* SiO2 on Si(001), Si atom (bonded to 2 O at 1.65 to 1.66 Å and 2 Si at 2.34 to 2.35 Å; 0.6 Å into the Si from the interface) in a stack: HSE06 (remark: one small model of the interface) ground-state IAO charge of Si 1.08 e
* OH adsorbed on Al-terminated Al3Ta(110): rev-vdW-DF2 shortest O-Al distance (adsorbate O, surface Al) 1.92 angstrom, intra-adsorbate O–H bond length 0.98 angstrom
* gas-phase reaction Ti(OMe)4 + SiH4 → TiH(OMe)3 + SiH3(OMe): transition-state theory on r2SCAN-D4//PBE0-D3(BJ) (remark: not checked against measurements; the saddle lies below the separated products; a lower saddle may have been missed) lg(k′/s⁻¹) at 200 °C and 100 Pa coreactant partial pressure, pseudo-first-order -3.7, lg(k′/s⁻¹) at 300 °C and 100 Pa coreactant partial pressure, pseudo-first-order -2.7, lg(k′/s⁻¹) at 400 °C and 100 Pa coreactant partial pressure, pseudo-first-order -1.9
* Ru at the Σ3 (111) symmetric tilt boundary about [1-10] in bcc Mo, substituting for Mo, 1.45 solute atoms per nm²: PBEsol + Landauer transport (remark: the same calculation in r2SCAN missed its lab check on pure metals' clean boundaries; may not be converged) segregation-induced change in GB specific resistance 0.065 fΩ m², specific resistance 0.838 fΩ m², average probability of electron reflection 51.2 %, specific Landauer conductance (per unit area) 0.6111 ×10¹⁵ S/m²
* gaseous BH3(SMe2), name: (dimethyl sulfide)trihydridoboron: binary-encounter-Bethe (BEB) theory on Hartree-Fock orbitals with an ωB97M-V threshold (remark: not checked against measurements) total electron-impact ionization cross section at 100 eV 11.7 Å², total electron-impact ionization cross section at 200 eV 9.06 Å², total electron-impact ionization cross section at 500 eV 5.19 Å², total electron-impact ionization cross section at 1000 eV 3.12 Å²
* In-Ga-O in the amorphous phase (In:Ga at. ratio 1:2), O atom (neighbours Ga at 1.94 Å (which has 5 O), In at 2.04 Å (3 O), In at 2.29 Å (7 O); 4.13 Å from the defect) at an O vacancy (charge +1; the missing O was bonded to 1 In and 2 Ga; nearest metals Ga at 1.5 Å, Ga at 2.1 Å, In at 2.2 Å, Ga at 3.4 Å and Ga at 3.4 Å): HSE06 on r2SCAN geometries (remark: not checked against measurements; a learned potential made the glass; this form is never the stable one in HSE06) isotropic component of the ¹⁷O hyperfine tensor -10.4 MHz, smallest-magnitude principal value of the ¹⁷O hyperfine tensor -0.2 MHz, principal ¹⁷O hyperfine coupling constant of intermediate magnitude 0.4 MHz, largest-magnitude principal component of the oxygen-17 hyperfine interaction -31.3 MHz
* RuAl (space group Pm-3m), dissolved Ge, rich limits set by the pure elements or spontaneous vacancies, ignoring other compounds: r2SCAN (remark: this method missed its lab check; this route is in doubt) equilibrium E_a for Ru-vacancy-assisted diffusion from the ground-state site, Ru-rich 5.20 eV, equilibrium activation energy Q for diffusion via Al vacancies in the Ru-rich limit, measured from its lowest-energy site 5.57 eV, equilibrium activation energy Q for diffusion via Ru vacancies in the Al-rich limit, measured from its lowest-energy site 2.02 eV, equilibrium E_a for Al-vacancy-assisted diffusion from the ground-state site, Al-rich 8.08 eV
* single Sc atom on unsupported graphene with a six-carbon hole (one ring) functionalized with H, one per rim atom on all 6 rim atoms, where it lands, in a periodic sheet of 72 atoms: r2SCAN+rVV10 work function on the side with the atom 3.72 eV
* the reaction Ni(dmap)2(g) + 3 SiH2I2(g) → NiSi2(s) + CH3N(CH3)CH2C(CH3)O(g) + CH3CHCH2(g) + CH3NCH2(g) + SiI2(g) + H2(g) + H2O(g) + 4 HI(g), dmap: 1-dimethylamino-2-propoxide: RPBE//rev-vdW-DF2 (remark: this method missed its lab check, putting depositions too far uphill) electronic contribution to the reaction energy 2.84 eV, free energy of reaction, ΔG_r, at 200 °C and a partial pressure of 1 bar for each gas -2.27 eV, free energy of reaction, ΔG_r, at 300 °C and a partial pressure of 1 bar for each gas -3.21 eV, free energy of reaction, ΔG_r, at 400 °C and a partial pressure of 1 bar for each gas -4.17 eV
* a-InGaZnO₄ at a low density of 4.75 g/cm³, O atom (bonded to 1 In and 2 Ga at 1.83 to 2.19 Å), defect-free, quenched sample 8: LAK on r2SCAN geometries (remark: such values missed their lab check; a learned potential made the glass) C_Q(¹⁷O) 4.86 MHz
* β-Si3N4 (space group P63/m), Al on Si's site next to O on N's site, charge 0, on the N site with 3 Si at 1.73 Å, atom: Al with 3 N at 1.81 Å and 1 O at 1.89 Å, part of the defect: r2SCAN QTAIM atomic charge of Al in the ground state 2.44 e
* reaction Ni(CH3CH(CH2)CH3)Cl* + H* → NiCl* + CH3CH(CH3)CH3* on Al/Ni-terminated NiAl(110): RPBE//rev-vdW-DF2 E_act vs. separately adsorbed reactants 0.29 eV
* reaction 11 Al(C2H5)3(g) + 2 Ta(CH3)3Cl2(g) → Ta2Al(s) + 6 Al(C2H5)2(CH3)(g) + 4 Al(C2H5)2Cl(g) + 13/2 C2H4(g) + 13/2 C2H6(g): CCSD(T) with measured sublimation enthalpies and rev-vdW-DF2's formation energy of the solid 298 K reaction enthalpy -3.53 eV
* the reaction HMe-amd* → Me-amd* + H* on Al-terminated θ-CuAl2(001), HMe-amd: N,N'-dimethylacetamidine, Me-amd: N,N'-dimethylacetamidinate: optB88-vdW//rev-vdW-DF2 (remark: the same calculation in rev-vdW-DF2 missed its lab check) E_TS − E_IS, with the adsorbed reactant as initial state 1.07 eV, E_TS − E(gas-phase reactant) -1.17 eV
* amorphous HfO2 with 6.7 OH per nm², reaction [C4H9S]* + Hf(NEtMe)4 → NEtMe* + [C4H9S]Hf(NEtMe)3 (Hf(NEtMe)4 = tetrakis(ethylmethylamido)hafnium) at a full inhibitor layer of butanethiol (bound by BuSH + OH* → C4H9S* + H2O; 3.3 per nm²), less one molecule per cell,, 1.19 nm² cell, gas at 10 Pa: transition-state theory on r2SCAN+rVV10 (remark: not checked against measurements; an unconfirmed saddle; one patch of a glass that a learned potential made; with estimated vibrations) log10 of the first-order pre-exponential factor for reaction of the adsorbed species in s⁻¹ at 250 °C 11.0, log10 of the rate constant from the adsorbed state in s⁻¹ at 250 °C -3.3
* the gas-phase reaction NbI4 → NbI3 + I: optB88-vdW//PBE0-D3(BJ) (remark: not checked against measurements) heat of reaction, ΔH, at 298 K 291.6 kJ/mol
* GeH₄ adsorbed on amorphous Al₂O₃ (F: 7.2 nm⁻²), coverage 0.90 per nm², intact: RPBE-D3//r2SCAN+rVV10 (remark: not checked against measurements; one small patch, and a learned potential made the glass; the surface is metastable, as it has a lower form) adsorption energy E_ads (negative = exothermic) -0.43 eV
* bare TiN(100) slab, bis(ethylbenzene)molybdenum adsorbed on a full inhibitor layer of pyridine (bound by pyridine → C5H4N* + ½ H2; 4.5 per nm²), less one molecule per cell,, 1.78 nm² cell: rev-vdW-DF2//r2SCAN+rVV10 (remark: not checked against measurements; a structure isn't fully relaxed) molecular adsorption energy, E(surface + molecule) − E(surface) − E(molecule) -0.58 eV
* reaction N2* → 2 N* on Mo/N-terminated β-Mo2N(001): r2SCAN+rVV10//rev-vdW-DF2 (remark: the same calculation in rev-vdW-DF2 missed its lab check; the barrier may be too low, as DFT didn't follow the whole path) E_TS − E_IS, with the adsorbed reactant as initial state 1.47 eV, E_TS − E(gas-phase reactant) -0.05 eV
* CH2CHCHCH2 adsorbed on Ir(111): detailed balance with unit sticking on optB88-vdW//rev-vdW-DF2 (remark: the same calculation in rev-vdW-DF2 missed its lab check on binding energies) log10 of the desorption rate constant in s⁻¹ at 200 °C -5.1, log10 of the desorption rate constant in s⁻¹ at 300 °C -0.9, log10 of the desorption rate constant in s⁻¹ at 400 °C 2.0
* the aqueous equilibrium [Mn(NH3)3(H2O)3]²⁺ ⇌ [Mn(NH3)3(OH)(H2O)]⁺ + H2O + H⁺: r2SCAN-D4/SMD//B3LYP-D4 with no outer waters and a literature proton hydration energy (remark: the same calculation in ωB97M-V/SMD missed its lab check; the method's mean absolute error on like measurements is 4.0 log units) −log₁₀ K_a (T = 25 °C) 11.3
* In₄AsP₃ (space group P-43m, #215), interstitial Mo (Moᵢ), an ordered alloy: r2SCAN+rVV10 Bader charge on Mo for defect charge state q = +4 0.93 e, Bader charge on Mo for defect charge state q = +3 0.99 e, Bader charge on Mo for defect charge state q = +2 0.77 e, Bader charge on Mo for defect charge state q = +1 0.57 e, Bader charge on Mo for defect charge state q = 0 0.47 e
* insertion reaction WOCl₄ + SiH₂ → WO(SiH₂Cl)Cl₃ in the gas phase: CCSD(T)//ωB97X-D3(BJ) (remark: the same calculation in ωB97M-V missed its lab check on transition metals' reaction enthalpies) reaction enthalpy ΔH_r (298 K) -247.2 kJ/mol
* Gd-substituted polar orthorhombic Hf₀.₅Zr₀.₅O₂ with Gd on 6.25% of cation sites and 1.56% of the O sites vacant to compensate it, (111) film at +3% biaxial strain, one quasi-random Hf15Zr15Gd2O63 cell: HSE06 on r2SCAN+rVV10 geometries (remark: not checked against measurements; 4f levels left out) calculated band gap (counting any defect levels) 5.0 eV
* amorphous multicomponent oxide with In, Ga and Zn cations in a mole ratio of 3:2:1, In atom (neighbours O at 2.08, 2.09, 2.12, 2.16 and 2.17 Å; nearest metal In at 3.28 Å; 4.8 Å from the defect) at an O vacancy (charge +1; the missing O was bonded to 3 In; nearest metals In at 2.1 Å, In at 2.4 Å, In at 3.2 Å, In at 3.3 Å and Ga at 3.5 Å): HSE06 on r2SCAN geometries (remark: a learned potential made the glass; it may ionize in a larger cell; this form is never the stable one in HSE06) s-orbital spin population in the atom's PAW sphere 0.011 electrons, p-orbital spin population in the atom's PAW sphere 0.003 electrons, net spin of d character in the atom's projector augmented-wave sphere 0.001 electrons
* the reaction Ru(CH3)F4* + H* → RuF4* + CH4* on Ru(0001): rev-vdW-DF2 (remark: this method puts whole depositions too far uphill) reaction energy at infinite separation of the adsorbed species 0.10 eV
* pyridine adsorbed on Si(100)-(2×1), with one F on each dimer atom, coverage 0.85 per nm², intact: r2SCAN+rVV10 (remark: at best metastable, as a reacted form is lower in r2SCAN+rVV10) Bader charge on the adsorbate (net, positive for electron loss) 0.05 e, adsorption-induced change in vacuum level, ΔE_vac -1.73 eV
* CH₂NH(ads) → CHNH(ads) + H(ads) on Si-terminated tetragonal WSi₂(112): rev-vdW-DF2 (remark: this method missed its lab check) E_TS − E_IS, with the adsorbed reactant as initial state 1.14 eV, E_TS − E(gas-phase reactant) -0.70 eV
* α-cristobalite SiO₂(101) surface with 2.4 trimethylsiloxy and 2.4 OH groups per nm², band of the umbrella of CH3 bonded to Si (12 modes per cell), 1.6 nm² cell: rev-vdW-DF2 (remark: such values missed their lab check in r2SCAN+rVV10; one of several forms of this termination) harmonic freq. (intensity-weighted avg.) 1236 cm⁻¹
* Cl/AlN(10-10) with 8.6 Cl atoms nm⁻² adsorbed on the originally clean surface, reaction HCl(g) → Cl(surface) + 1/2 H2(g), 0.93 nm² cell: RPBE//r2SCAN+rVV10 (remark: not checked against measurements; a rebuilt layer, which a real surface needn't reach) cumulative average reaction energy up to this coverage, starting from zero -0.25 eV
* solid Ga(C8H14NO)(NMe2)2 (C8H14NO has SMILES CC([O-])=CC(C)=NC(C)C), molecular crystal, space group P21/c, 4 formula units per primitive cell: rev-vdW-DF2 crystal density 1.355 g/cm^3, lattice parameter along the unique axis 14.549 angstrom
* amorphous multicomponent oxide with In, Ga and Zn cations in a mole ratio of 2:1:3, Zn atom (bonded to 4 O; 3.52 Å from the defect) at an O vacancy (charge +2; the missing O was bonded to 1 In, 1 Ga and 2 Zn; nearest metals Zn at 2.1 Å, Zn at 2.2 Å, In at 2.4 Å, Ga at 2.5 Å and In at 3.0 Å): r2SCAN (remark: not checked against measurements; a learned potential made the glass; without the cell's charged background, about 0.2 eV higher per unit of positive charge; with the core hole its sign may differ) initial-state Zn 1s binding energy relative to the average for zinc in the defect-free film 0.15 eV, change in the atom's initial-state Zn 1s binding energy on introducing the defect 0.17 eV